compound  space group  expt.  functional  result
MgZnSe2  P-4m2  -  DFT-HSE06  calculated direct band gap 2.90 eV; calculated SOC-corrected band gap 2.77 eV
LiLuHf4Zr15O39  P1  -  DFT-HSE06  calculated direct band gap 2.13 eV
SrCa2GeI2  Fddd  -  DFT-HSE06  calculated direct band gap 1.26 eV
CuSiAsS  P3m1  -  DFT-HSE06  calculated direct band gap 1.29 eV; calculated SOC-corrected band gap 0.99 eV; D_calc 4.26 g/cm³; energy relative to competing phases 16 meV/atom
Li4BaCa2Si2N6  C2/m  -  DFT-HSE06  calculated direct band gap 3.28 eV; calculated SOC-corrected band gap 3.20 eV
Ge2NbOF7  P21  -  DFT-HSE06  calculated direct band gap 4.58 eV; calculated SOC-corrected band gap 4.55 eV
Cu2CdSiS4  I-42m  Cu2CdSiS4 (orthorhombic, Pmn21): band gap = 2.45 eV; Cu2CdSiS4 (wurtz-stannite, Pmn21): band gap = 2.45 eV (300 K, indirect)  DFT-HSE06  calculated direct band gap 2.31 eV; calculated SOC-corrected band gap 2.29 eV
Cd3TeSe2  P3m1  -  DFT-HSE06  calculated direct band gap 0.85 eV; calculated SOC-corrected band gap 0.55 eV